Hg5GaP2O (P4/nmm)
functional: r2SCAN+rVV10
volume: 20.7 Å³/atom